DFT results

Within SevenNet-0 (machine-learned potential), Pt2RhMg3 in P-3m1, No. 164 is found to have an enthalpy of formation of -0.73 eV/atom. PtF3 in P321 was studied in GGA-PBEsol, where its enthalpy of formation equals -1.05 eV/atom. In the lab, TlF3 (Pnma) shows a formation enthalpy of -1.484 eV/atom (298 K). TlF3 in Pnma, No. 62 was studied in HSE06 hybrid DFT (remark: doubtful: it includes the strain energy of another functional's geometry), where its enthalpy of formation equals -1.83 eV/atom. Within r2SCAN meta-GGA, Ga4InSb5 in I-4, No. 82 is found to have an enthalpy of formation of -0.23 eV/atom.